InAl$_{3}$Sb$_{4}$ [P3m1], +2% biaxial strain in the (11-20) plane / HSE06 / min. optical phonon freq. at Γ (imag. as negative): 36.73 cm⁻¹